{"compound": "gaseous ZnH(OtBu)", "system": "name: (tert-butoxo)hydridozinc", "method": "PBE0-D3(BJ)//ωB97X-D3(BJ)", "remark": "not checked against measurements", "vertical ionization potential [eV]": 9.15, "adiabatic ionization potential [eV]": 8.74}
{"compound": "gaseous [CuCl]2", "system": "name: copper monochloride dimer", "method": "CCSD(T)//ωB97X-D3(BJ)", "vertical ionization potential [eV]": 9.41}
{"compound": "gaseous Ni(EtCp)(OH)", "system": "name: (ethylcyclopentadienyl)(hydroxo)nickel", "method": "B2GP-PLYP-D3(BJ)//ωB97X-D3(BJ)", "remark": "not checked against measurements", "vertical ionization potential [eV]": 8.22, "adiabatic ionization potential [eV]": 7.94}
{"compound": "gaseous IBr", "system": "name: iodine monobromide", "method": "PBE0-D3(BJ)//ωB97X-D3(BJ)", "remark": "not checked against measurements", "vertical ionization potential [eV]": 9.61, "adiabatic ionization potential [eV]": 9.59, "AEA [eV]": 2.62}
{"compound": "gaseous AlH(SH)", "system": "name: hydrido(sulfanyl)aluminium", "method": "ωB97M-V//ωB97X-D3(BJ)", "remark": "not checked against measurements", "vertical ionization potential [eV]": 7.84, "adiabatic ionization potential [eV]": 7.01, "vertical electron affinity (VEA) [eV]": 1.16, "AEA [eV]": 1.59, "vertical detachment energy of the anion [eV]": 1.88}
{"compound": "gaseous CHBr3", "system": "name: tribromomethane", "method": "B2GP-PLYP-D3(BJ)//ωB97X-D3(BJ)", "vertical ionization potential [eV]": 10.21}
{"compound": "gaseous AcOH", "system": "name: acetic acid", "method": "r²SCAN-D4//ωB97X-D3(BJ)", "remark": "this method's mean absolute error is over its lab check's limit", "vertical ionization potential [eV]": 10.53}
{"compound": "gaseous Co(CO)2(NO)(N2)", "system": "name: dicarbonyl(dinitrogen)(nitrosyl)cobalt", "method": "B2GP-PLYP-D3(BJ)//ωB97X-D3(BJ)", "vertical ionization potential [eV]": 7.73}
{"compound": "gaseous Ag(O2CH)", "system": "name: (formato)silver", "method": "B2GP-PLYP-D3(BJ)//ωB97X-D3(BJ)", "remark": "not checked against measurements", "vertical ionization potential [eV]": 9.73, "adiabatic ionization potential [eV]": 9.33, "vertical electron affinity (VEA) [eV]": 1.17, "AEA [eV]": 1.36, "vertical detachment energy of the anion [eV]": 1.63}
{"compound": "gaseous RhCp(CO)(N2)", "system": "name: carbonyl(cyclopentadienyl)(dinitrogen)rhodium", "method": "ωB97M-V//ωB97X-D3(BJ)", "remark": "not checked against measurements", "vertical ionization potential [eV]": 7.19, "adiabatic ionization potential [eV]": 6.88, "adiabatic electron affinity (anion is a weakly bound complex of fragments) [eV]": 0.58, "vertical detachment energy of the anion (weakly bound fragments) [eV]": 1.86}
{"compound": "gaseous RuMeF2", "system": "name: difluoro(methyl)ruthenium", "method": "CCSD(T)//ωB97X-D3(BJ)", "remark": "not checked against measurements", "vertical ionization potential [eV]": 9.75, "vertical electron affinity (VEA) [eV]": 1.80, "AEA [eV]": 1.91, "vertical detachment energy of the anion [eV]": 2.01}
{"compound": "gaseous SeEtF", "system": "name: ethylfluoroselenium", "method": "B2GP-PLYP-D3(BJ)//ωB97X-D3(BJ)", "remark": "not checked against measurements", "vertical ionization potential [eV]": 8.90, "adiabatic ionization potential [eV]": 8.79, "AEA [eV]": 0.88, "vertical detachment energy of the anion [eV]": 2.40}
{"compound": "gaseous Y(OMe)3", "system": "name: trimethoxoyttrium", "method": "B2GP-PLYP-D3(BJ)//ωB97X-D3(BJ)", "remark": "not checked against measurements", "vertical ionization potential [eV]": 9.09, "adiabatic ionization potential [eV]": 8.77, "vertical electron affinity (VEA) [eV]": 0.22, "AEA [eV]": 0.42, "vertical detachment energy of the anion [eV]": 0.63}
{"compound": "gaseous Ba(OH)", "system": "name: hydroxobarium", "method": "ωB97M-V//ωB97X-D3(BJ)", "remark": "not checked against measurements", "vertical ionization potential [eV]": 4.42, "adiabatic ionization potential [eV]": 4.39, "vertical electron affinity (VEA) [eV]": 0.62, "AEA [eV]": 0.66, "vertical detachment energy of the anion [eV]": 0.66}
{"compound": "gaseous MoO2(OMe)2", "system": "name: dimethoxodioxomolybdenum", "method": "r²SCAN-D4//ωB97X-D3(BJ)", "remark": "not checked against measurements", "vertical ionization potential [eV]": 10.17, "adiabatic ionization potential [eV]": 9.96, "vertical electron affinity (VEA) [eV]": 0.08, "AEA [eV]": 1.15, "vertical detachment energy of the anion [eV]": 1.95}
{"compound": "gaseous RuCl3Br", "system": "name: bromotrichlororuthenium", "method": "CCSD(T)//ωB97X-D3(BJ)", "remark": "not checked against measurements; a ground state's spin is unsure", "vertical ionization potential [eV]": 9.40, "adiabatic ionization potential [eV]": 9.42, "vertical electron affinity (VEA) [eV]": 2.94, "AEA [eV]": 4.16}
{"compound": "gaseous MgS", "system": "name: magnesium monosulfide", "method": "r²SCAN-D4//ωB97X-D3(BJ)", "remark": "not checked against measurements", "vertical ionization potential [eV]": 7.75, "adiabatic ionization potential [eV]": 7.65, "vertical electron affinity (VEA) [eV]": 2.14, "AEA [eV]": 2.21, "vertical detachment energy of the anion [eV]": 2.22}
{"compound": "gaseous SeF2", "system": "name: selenium difluoride", "method": "PBE0-D3(BJ)//ωB97X-D3(BJ)", "remark": "not checked against measurements", "vertical ionization potential [eV]": 9.93, "adiabatic ionization potential [eV]": 9.77, "vertical electron affinity (VEA) [eV]": 0.30, "vertical detachment energy of the anion [eV]": 3.21}
{"compound": "gaseous WH", "system": "name: tungsten monohydride", "method": "PBE0-D3(BJ)//ωB97X-D3(BJ)", "remark": "not checked against measurements; includes a large, rough spin-orbit shift", "vertical ionization potential [eV]": 8.13, "adiabatic ionization potential [eV]": 8.12, "vertical electron affinity (VEA) [eV]": 0.73, "AEA [eV]": 0.74, "vertical detachment energy of the anion [eV]": 0.76}
{"compound": "gaseous Ru(acac)(CO)", "system": "name: (acetylacetonato)(carbonyl)ruthenium", "method": "r²SCAN-D4//ωB97X-D3(BJ)", "remark": "not checked against measurements", "vertical ionization potential [eV]": 7.41, "adiabatic ionization potential [eV]": 7.08, "vertical electron affinity (VEA) [eV]": 1.18}
{"compound": "gaseous AlCl3(py)", "system": "name: trichloro(pyridine)aluminium", "method": "B2GP-PLYP-D3(BJ)//ωB97X-D3(BJ)", "remark": "not checked against measurements", "vertical ionization potential [eV]": 10.56, "adiabatic ionization potential [eV]": 9.76, "vertical electron affinity (VEA) [eV]": 0.77, "AEA [eV]": 1.26, "vertical detachment energy of the anion [eV]": 1.55}
{"compound": "gaseous ICl3", "system": "name: iodine trichloride", "method": "CCSD(T)//ωB97X-D3(BJ)", "remark": "not checked against measurements", "vertical ionization potential [eV]": 10.30, "adiabatic ionisation energy to the rearranged cation [eV]": 9.61, "vertical electron affinity (VEA) [eV]": 2.39, "AEA [eV]": 3.61, "vertical detachment energy of the anion [eV]": 4.32}
{"compound": "gaseous InH3(NHMe2)", "system": "name: (dimethylamine)trihydridoindium", "method": "CCSD(T)//ωB97X-D3(BJ)", "remark": "not checked against measurements", "vertical ionization potential [eV]": 9.52, "adiabatic ionization potential (cation consists of loosely bound fragments) [eV]": 7.52}
{"compound": "gaseous SiH2", "system": "name: silylene", "method": "ωB97M-V//ωB97X-D3(BJ)", "vertical ionization potential [eV]": 9.44, "adiabatic ionization potential [eV]": 9.05, "AEA [eV]": 0.98}